DFT results

Compound & Symmetry & Functional & Result \\
\hline
Ni2Pd5O12 & P2/m & r2SCANh & calculated band-gap energy 1.30 eV \\
In3AsSe3 & Pmm2 & r2SCAN+rVV10 & incompressibility 33 GPa \\
CaY6ThON7 & P4/mmm & r2SCAN+rVV10 & incompressibility 167 GPa \\
SrAgTiTaO6 & R3 & r²SCAN & formation energy -2.83 eV/atom \\